Compound  Space group  System  Method  Energy of substitution [eV]
GeSi5N8  Pm  C substituting for N (site 3 of 8), 1 in 16  DFT (PBE)  3.09
WAl5  No. 182  In-for-Al substitution (site 2 of 3), 1 in 30  PET-OMat-S (machine-learned potential)  1.36
SrGa2H2  No. 164  Zr-for-Sr substitution, 1 in 8  MACE-MPA-0 (machine-learned potential)  2.39
CaCuP  P63/mmc  Zn substituting for Cu, 1 in 8  PET-OMAD-S (machine-learned potential)  0.23